First-principles data

rhombohedral K2Sn2O3 (R-3m) | DFT-r2SCAN | net spin moment: 0.00 μB/atom
Be2OCN2 (P-4m2) | r2SCAN+rVV10 | calculated band gap: 4.26 eV